With transition-state theory on r2SCAN+rVV10, we obtain for the reaction MoF6 → MoF5* + F* at a full inhibitor layer of aniline (bound by aniline → C6H6N* + ½ H2; 4.5 per nm²) on TiN (100), bare (cell footprint 1.78 nm², gas pressure set to 10 Pa) (remark: not checked against measurements; from a constrained structure, not a true saddle; the adsorbed precursor is ionized, so this holds only at about one per cell; the rate leaves out the wait in a deeper state, so may be far too fast; the top may be a constrained point on the way into the layer; with estimated vibrations) an Arrhenius activation energy of the reaction from the adsorbed state at 400 °C of 1.49 eV, a log₁₀ of the Arrhenius prefactor for the surface reaction starting from the adsorbed state, in s⁻¹, at 400 °C of 12.2 and a base-10 logarithm of the unimolecular rate constant from the adsorbed state in s⁻¹ at 400 °C of 1.0.